Computed values

According to DFT-PBEsol, Zr3GeAs (Cmcm) has an electronic density of states near the Fermi level (within about 0.2 eV) of 0.759 states/eV per atom, a G_VRH of 37.43 GPa, an isotropic Young's modulus in the Voigt–Reuss–Hill (VRH) scheme of 101.8 GPa, a Poisson's ratio (Hill) of 0.359, a polycrystalline P-wave velocity of 4.997 km/s and a polycrystalline shear wave velocity of 2.343 km/s.

According to DFT (r2SCAN), FeMn5 (Amm2) (remark: doubtful: the average over energy may be far from the value at the Fermi level itself, and can even change the other way) has an electronic density of states near the Fermi level (within about 0.2 eV) of 1.194 states/eV per atom.

At the DFT-PBEsol level, TaMo3 (Fm-3m) shows an electronic density of states near the Fermi level (within about 0.2 eV) of 0.474 states/eV per atom, a Fermi velocity averaged over the Fermi surface of 7.184 10⁵ m/s, a G_VRH of 115.7 GPa, an isotropic Young's modulus in the Voigt–Reuss–Hill (VRH) scheme of 303.0 GPa, a second-order elastic constant C11 of 467.8 GPa and a second-order elastic constant C12 of 164.2 GPa.

At the hybrid DFT (HSE06) level, Ag3Ni3Ru2 (Pmm2) shows an electronic density of states near the Fermi level (within about 0.2 eV) of 0.228 states/eV per atom, an electron spin polarization in an energy window around E_F of -4.72 % and a highest spin magnetic moment among all atomic sites of 2.055 Bohr magnetons.

At the HSE12s level, CuNi3Rh3 (Cm) shows an electronic density of states near the Fermi level (within about 0.2 eV) of 0.428 states/eV per atom, an electron spin polarization in an energy window around E_F of -33.90 % and a highest spin magnetic moment among all atomic sites of 1.444 Bohr magnetons.

According to TASK, ReCl6 (P-31m) ((0001) biaxial strain, ε = +2%) has an electronic density of states near the Fermi level (within about 0.2 eV) of 0.523 states/eV per atom, an electron spin polarization in an energy window around E_F of 100 % and a highest spin magnetic moment among all atomic sites of 1.126 Bohr magnetons.

At the DFT (r2SCAN) level, Al4Co5Ni (P4/mmm) (under an applied pressure of 5 GPa) shows an electronic density of states near the Fermi level (within about 0.2 eV) of 0.462 states/eV per atom, an electron spin polarization in an energy window around E_F of -43.84 % and a highest spin magnetic moment among all atomic sites of 1.250 Bohr magnetons.

At the DFT-PBEsol level, MoTa2Si2 (P4/mbm) shows an electronic density of states near the Fermi level (within about 0.2 eV) of 0.582 states/eV per atom, a G_VRH of 128.8 GPa, an isotropic Young's modulus in the Voigt–Reuss–Hill (VRH) scheme of 325.7 GPa, a second-order elastic constant C11 of 405.4 GPa, a second-order elastic constant C12 of 150.4 GPa and a second-order elastic constant C13 of 166.5 GPa.

At the DFT (LDA) level, ScIr2Cd (Fm-3m) shows an electronic density of states near the Fermi level (within about 0.2 eV) of 0.523 states/eV per atom, a Fermi velocity averaged over the Fermi surface of 6.022 10⁵ m/s, a G_VRH of 73.14 GPa, an isotropic Young's modulus in the Voigt–Reuss–Hill (VRH) scheme of 196.6 GPa, a second-order elastic constant C11 of 257.7 GPa and a second-order elastic constant C12 of 186.1 GPa.

According to DFT (LDA), AgCu3 (P63/mmc) has an electronic density of states near the Fermi level (within about 0.2 eV) of 0.325 states/eV per atom.

According to DFT-PBEsol, PbCu2Se2Te (Imm2) has an electronic density of states near the Fermi level (within about 0.2 eV) of 0.620 states/eV per atom.

At the DFT-PBEsol level, alpha-Fe2O3 (R-3c) (at 10 GPa) shows an electronic density of states near the Fermi level (within about 0.2 eV) of 0.754 states/eV per atom, an electron spin polarization in an energy window around E_F of -99.48 % and a highest spin magnetic moment among all atomic sites of 0.931 Bohr magnetons. Measurements on Fe2O3 (α, R-3c) at ambient pressure find an ordered moment of 4.9 μB (for Fe).

According to DFT-PBEsol, IrCaO3 (P6322) (under an applied pressure of 6 GPa) has an electronic density of states near the Fermi level (within about 0.2 eV) of 0.516 states/eV per atom.

According to DFT-PBEsol, Nb2Pd4InGa (Pmmm) has an electronic density of states near the Fermi level (within about 0.2 eV) of 0.638 states/eV per atom.

According to WC, InSc2YP (P4/mmm) has an electronic density of states near the Fermi level (within about 0.2 eV) of 0.466 states/eV per atom.

At the DFT-PBEsol level, BiNiPbF (P4/nmm) (+0.75% strain applied along the [001] axis) (remark: doubtful: the k-mesh, or the interpolation on it, may be too coarse) shows an electronic density of states near the Fermi level (within about 0.2 eV) of 0.618 states/eV per atom.

According to r2SCAN-L, Gd2B3C2 (Cmmm) (+1.5% uniaxial deformation along [001], cell otherwise fixed) has an electronic density of states near the Fermi level (within about 0.2 eV) of 0.303 states/eV per atom, an electron spin polarization in an energy window around E_F of 0.55 % and a highest spin magnetic moment among all atomic sites of 6.782 Bohr magnetons.

According to DFT (r2SCAN), Sn4CuAu2 (C2/m) (under an applied pressure of 1 GPa) has an electronic density of states near the Fermi level (within about 0.2 eV) of 0.315 states/eV per atom.

At the WC level, IrFeTi2 (P4/mmm) shows an electronic density of states near the Fermi level (within about 0.2 eV) of 0.724 states/eV per atom, a Fermi velocity averaged over the Fermi surface of 3.343 10⁵ m/s, an electron spin polarization in an energy window around E_F of 38.70 % and a highest spin magnetic moment among all atomic sites of 0.987 Bohr magnetons.

According to hybrid DFT (HSE06), GaNb2C (R3m) has an electronic density of states near the Fermi level (within about 0.2 eV) of 0.324 states/eV per atom and a Fermi velocity averaged over the Fermi surface of 5.868 10⁵ m/s.

At the DFT-PBEsol level, PtSi2 (Pnnm) (keeping the PtGe2 lattice) shows an electronic density of states near the Fermi level (within about 0.2 eV) of 0.379 states/eV per atom, a G_VRH of 59.95 GPa, an isotropic Young's modulus in the Voigt–Reuss–Hill (VRH) scheme of 148.8 GPa, a Poisson's ratio (Hill) of 0.241, a polycrystalline P-wave velocity of 4.693 km/s and a polycrystalline shear wave velocity of 2.741 km/s.

According to DFT-PBEsol, V5Mn4Cu (P4/mmm) (on the lattice of Ti5Mn4Cu) has an electronic density of states near the Fermi level (within about 0.2 eV) of 0.671 states/eV per atom.

At the hybrid DFT (HSE06) level, Pt2AuAl (P4/mmm) shows an electronic density of states near the Fermi level (within about 0.2 eV) of 0.191 states/eV per atom.

According to HISS, Cr4WTa5 (P4/mmm) (under an applied pressure of 3 GPa) has an electronic density of states near the Fermi level (within about 0.2 eV) of 0.811 states/eV per atom.